Q: What does r²SCAN+D3(BJ)-ATM give for titanium(IV) oxide(B)?
A: The calculated largest eigenvalue gap in the neighborhood of the Fermi level is 3.257 eV and the calculated electronic gap between occupied and empty levels is 3.257 eV.
Measurements on TiO2 (C2/m) find a band gap of 3.0 eV (TiO2 (B), n-type).

Q: What does DFT (LDA) give for L12 NbRh3(311) surface (film thickness 5.8 Å) (remark: doubtful: it includes the strain energy of another functional's geometry)?
A: The surface energy σ is 3.41 J/m2.

Q: What does DFT-r2SCAN give for In4P2AsSb(11-20) surface (P3m1, no. 156) (film thickness 8.6 Å)?
A: The ionisation energy is 5.23 eV.

Task: estimate the PBEsol+DMFT result for Fe substituting for Ru in Ca2RuNiGe2 (P-4m2) (1 in 4).
Answer: largest paramagnetic-state d-shell local moment at long times 1.469 μB and largest equal-time local magnetic moment of any d shell 2.141 μB

Q: What does DFT-r2SCAN give for the neutral copper self-interstitial in CaCu2Zn2 (I4/mmm, no. 139) (periodic cell with 25 atoms)?
A: The mean density of states in a window of roughly ±0.4 eV centred on EF is 0.410 states/eV per atom.

Task: estimate the DFT-r2SCAN result for W4Mo4Cr(110) surface (Fmmm, no. 69) (film thickness 8.0 Å).
Answer: mean density of states in a window of roughly ±0.2 eV centred on EF 0.933 states/eV per atom

Task: estimate the AM05 result for a neutral titanium-on-gallium antisite in TiGaAl (I41/amd, no. 141) (periodic cell with 24 atoms).
Answer: mean density of states in a window of roughly ±0.4 eV centred on EF 0.548 states/eV per atom

Task: estimate the rSCAN result for PbCdSe2(10-10) surface (P63mc, no. 186) (film thickness 7.3 Å).
Answer: calculated direct gap Eg,dir 1.788 eV

Q: What does DFT-PBEsol give for Hf4CuZn3 (P4/mmm, no. 123)?
A: The average volume per atom is 17.1 Å³ per atom.

Task: estimate the DFT-r2SCAN result for the (101) surface of Ti4CrGe3 (I4/mcm) (4.4 Å film).
Answer: surface energy σ 1.90 J/m2

Task: estimate the r²SCAN+SOC result for the (11-20) surface of BaPdGe2 (R-3m) (8.6 Å film) (remark: doubtful).
Answer: mean density of states in a window of roughly ±0.2 eV centred on EF 0.538 states/eV per atom

Task: estimate the HSEsol result for the (100) surface of Cu2GeSe3 (copper germanium selenide) (Cmc21, no. 36) (film thickness 5.8 Å).
Answer: ionisation energy 5.82 eV

Task: estimate the PET-OMat-S (machine-learned potential) result for CaRuIrSi2 (I-4m2, no. 119).
Answer: bulk modulus 128 GPa

Task: estimate the HISS result for the (110) surface of Y2ScZn (P4mm) (12.1 Å film).
Answer: calculated band gap 0.00 eV

Q: What does WC give for Mn substituting for Ni in ScNi4Ga (F-43m) (1 in 16)?
A: The mean density of states in a window of roughly ±0.4 eV centred on EF is 0.759 states/eV per atom, the near-EF spin polarization is -1.09 %, the total spin magnetic moment of the cell is 3.274 μB and the highest spin magnetic moment among all atomic sites is 2.697 μB.

Q: What does DFT-r2SCAN give for the (110) surface of MgSc3In2 (P4/mmm) (7.5 Å film)?
A: The surface energy σ is 1.14 J/m2.

Q: What does DFT-PBEsol give for the (11-20) surface of Ti4C3O (R-3m) (7.6 Å film)?
A: The surface energy σ is 3.31 J/m2.

Task: estimate the r²SCAN+D3(BJ) result for a neutral Li interstitial in Li2PdBr6 (P-31m) (27-atom cell, from the pure elements).
Answer: formation energy E_f -2.74 eV

Q: What does DFT-r2SCAN give for ZnAl3(110) surface (P4/mmm, no. 123) (film thickness 6.0 Å)?
A: The mean nearest-neighbour (NN) spacing is 2.775 angstrom, the extent of the slab's atomic coordinates along the surface normal is 4.223 angstrom and the shortest interatomic distance is 2.740 angstrom.

Task: estimate the r²SCAN+rVV10 result for Hf3TaS2Se6 (P2/m, no. 10).
Answer: mean density of states in a window of roughly ±0.4 eV centred on EF 0.285 states/eV per atom

Q: What does DFT-r2SCAN give for Sn2Ge3 (C2)?
A: The mean density of states in a window of roughly ±0.4 eV centred on EF is 0.033 states/eV per atom.

Task: estimate the r²SCAN+rVV10 result for HgPH3 (P21/m, no. 11).
Answer: average volume per atom 17.3 Å³ per atom

Task: estimate the DFT-r2SCAN result for the (110) surface of FrGaSSe (P-1) (10.6 Å film).
Answer: surface energy σ 0.26 J/m2

Q: What does DFT-PBEsol give for the (001) surface of Lu2Te3 (lutetium sesquitelluride) (Fddd, no. 70) (film thickness 18.9 Å)?
A: The surface energy σ is 0.43 J/m2.